Computed values

| crystal | system | functional | remark | result |
|---|---|---|---|---|
| gaseous Mn(MeCp)(CO)3 | name: tricarbonyl(methylcyclopentadienyl)manganese | r²SCAN-D4//ωB97X-D3(BJ) | not checked against measurements; the double hybrid and the other functionals disagree; a structure keeps a stray imaginary mode; the ion is at best metastable; a dipole-bound anion wouldn't show in this basis | EA (adiabatic) 0.20 eV |
| gaseous VI3 | name: vanadium triiodide | CCSD(T)//ωB97X-D3(BJ) | not checked against measurements | EA (adiabatic) 3.29 eV |
| gaseous Htriaz | name: 1,3-diisopropyltriazene | PBE0-D3(BJ)//ωB97X-D3(BJ) | this method's mean absolute error is over its lab check's limit; more diffuse functions might bind the anion more; the ion is at best metastable | EA (adiabatic) -0.62 eV |
| gaseous ZrCl3(AsH3) | name: (arsine)trichlorozirconium | ωB97M-V//ωB97X-D3(BJ) | not checked against measurements | EA (adiabatic) 1.34 eV |
| gaseous HfF4(PMe3) | name: tetrafluoro(trimethylphosphine)hafnium | B2GP-PLYP-D3(BJ)//ωB97X-D3(BJ) | not checked against measurements; the ion is at best metastable; a dipole-bound anion wouldn't show in this basis | EA (adiabatic) -0.19 eV |
| gaseous GaH2(C2H4) | name: (ethylene)dihydridogallium | ωB97M-V//ωB97X-D3(BJ) | not checked against measurements | EA (adiabatic) 1.25 eV |
| gaseous ScFCl | name: chlorofluoroscandium | ωB97M-V//ωB97X-D3(BJ) | not checked against measurements | EA (adiabatic) 1.24 eV |
| gaseous (SiF3)2O | name: hexafluorodisiloxane | r²SCAN-D4//ωB97X-D3(BJ) | this method's mean absolute error is over its lab check's limit; the ion is at best metastable | EA (adiabatic) 0.12 eV |
| gaseous ZnH(hmds) | name: (bis(trimethylsilyl)amido)hydridozinc | ωB97M-V//ωB97X-D3(BJ) | not checked against measurements; the ion is at best metastable | EA (adiabatic) -0.04 eV; VDE of the anion 1.09 eV |
| gaseous TeF5 | name: tellurium pentafluoride | r²SCAN-D4//ωB97X-D3(BJ) | this method's mean absolute error is over its lab check's limit | EA (adiabatic) 5.02 eV |
| gaseous NbI | name: niobium monoiodide | ωB97M-V//ωB97X-D3(BJ) | not checked against measurements; a ground state's spin is unsure | EA (adiabatic) 1.26 eV |
| gaseous Ru(PMe3) | name: (trimethylphosphine)ruthenium | ωB97M-V//ωB97X-D3(BJ) | not checked against measurements; unsure, as CCSD(T) disagrees; spin-contaminated | EA (adiabatic) 0.24 eV |
| gaseous CMe2 | name: dimethylcarbon | B2GP-PLYP-D3(BJ)//ωB97X-D3(BJ) | a ground state's spin is unsure | EA (adiabatic) 0.31 eV |
| gaseous SiHF3 | name: trifluorosilane | B2GP-PLYP-D3(BJ)//ωB97X-D3(BJ) | the ion is at best metastable | EA (adiabatic) -0.80 eV |
| gaseous CH3CH2C(O)CH2 | - | ωB97M-V//ωB97X-D3(BJ) | not checked against measurements | EA (adiabatic) 1.71 eV |
| gaseous GaF2(py) | name: difluoro(pyridine)gallium | ωB97M-V//ωB97X-D3(BJ) | not checked against measurements | adiabatic EA (anion relaxes to weakly associated fragments) 2.32 eV |